When BBaF5 (space group Pmn21, no. 31) is calculated with r²SCAN, the degree of elongation of the equilibrium particle shape is 1.04.
When CNTi4 (space group Imma, no. 74) is calculated with r²SCAN (remark: the magnetic order is undecided), the magnetic moment per atom is 0.08 μB per atom.
We ran DD-RSH-CAM with spin-orbit coupling on Ag2O4SiZn (space group Pc, no. 7) and found that its calculated DD-RSH-CAM Eg(min. direct) − Eg(fundamental) is 0.12 eV.
When Cl2F2HgRb2 (space group I4/mmm, no. 139) is calculated with r2SCAN, averaged at 300 K, over all directions, the average hole effective mass is 2.91 m_e.
When the (041) S5Zr surface (space group Cmcm, no. 63) is calculated with r2SCAN+D4 (remark: perhaps lowered by a distortion), the γ_surf is 0.23 J/m^2.
We ran r²SCAN on the (110) Cu2InO4 surface (space group I41/a, no. 88) and found that its γ_surf is 1.53 J/m^2.
We ran r2SCANh on Ca2Pt3Si (space group R-3m, no. 166) and found that its cell volume per atom is 17.8 Å³ per atom.
When the (032) MnPt6Zn5 surface (space group Cmmm, no. 65) is calculated with r²SCAN, the γ_surf is 1.77 J/m^2.
We ran r²SCAN on V_Mg (q = 0) in chalcopyrite MgP2Si (space group I-42d, no. 122) and found that its total magnetic moment change ΔM upon vacancy formation is 0.00 μ_B.
We ran r2SCAN+U+rVV10 on orthorhombic CrErO3 and found that its smallest vertical gap to the next band up among states near the conduction band edge is 0.00 eV, its effective electron mass mn* in the direction of lowest mass is 1.20 m_e, its m*e along the heaviest axis is 1.76 m_e, its energy of the lowest opposite-spin conduction state above the conduction band minimum is 0.00 eV, its energy of the next band above the CBM at the same k-point, relative to the CBM is 0.04 eV and its minimum VB1–VB2 splitting over states near the VBM is 0.00 eV.
When Ca3La2Ag3TiF18 (space group P1) is calculated with r²SCAN, the formation energy from the elements is -3.52 eV/atom.
We ran r²SCAN on the (001) N4Ti2Zr surface (space group Cmcm, no. 63) (another cut) and found that its γ_surf is 1.96 J/m^2.
When the (110) surface of Hf2TiO6 (space group P42/mnm) is calculated with r2SCAN+rVV10, the γ_surf is 1.16 J/m^2.
When Br4Pd4Te3 (space group P-1, no. 2) is calculated with r2SCAN+rVV10, the calculated density is 6.33 g/cc, the decomposition energy (negative if stable) is 0 meV per atom and the cohesive energy is 3.26 eV/atom.
When Eu2H3I (space group P-3m1, no. 164) is calculated with r2SCAN+rVV10, the cell volume per atom is 18.0 Å³ per atom.
We ran GGA-PBEsol on Hf4N5Nb (space group I4/m, no. 87) and found that its cell volume per atom is 11.2 Å³ per atom.
When the (111) Ca5Ge2N6 surface (space group C2/c, no. 15) is calculated with r²SCAN, the γ_surf is 1.09 J/m^2.
When O4VY (space group I41/amd, no. 141) is calculated with r²SCAN, the incompressibility is 139 GPa. As measured, it has a bulk modulus of 138 GPa.
We ran r²SCAN on Al18C30ClZr18 (space group P31m, no. 157) (no spin) and found that its calculated density is 4.66 g/cc, its cohesive energy is 6.55 eV/atom and its total DOS at the Fermi energy is 0.124 per eV per atom.
We ran BEEF-vdW, on RPBE's structures on the (001) Hf3Ni5 surface (space group Cmcm, no. 63) and found that its BEEF-vdW hydrogen adsorption energy E_ads is -0.41 eV, its BEEF-vdW adsorption energy of OH is -1.83 eV and its ΔΔE_ads(H − OH) from DFT with BEEF-vdW is 1.42 eV.
When AlKTe2 (space group C2/c, no. 15) is calculated with r2SCAN+rVV10, the shear modulus of elasticity is 7 GPa and the Young's modulus E is 19 GPa.
We ran r²SCAN on Cu2LiS2 (space group P-3m1, no. 164) and found that its shear modulus of elasticity is 21 GPa and its Young's modulus E is 57 GPa.
When Al6PrY (space group P-6m2, no. 187) is calculated with r²SCAN, the degree of elongation of the equilibrium particle shape is 1.21, the degree of flatness of the equilibrium particle shape is 1, the dominant facet family's share of the equilibrium crystal shape (ECS) area is 45 %, the surface energy weighted by Wulff facet area fractions is 1.22 J/m^2, the E_f of a 5 nm nanoparticle is -0.269 eV/atom and the particle sphericity from the Wulff construction is 0.95.
We ran G0W0 with spin-orbit coupling on Hf15O32Sn (space group Im-3m, no. 229) and found that its calculated E_gap is 4.58 eV.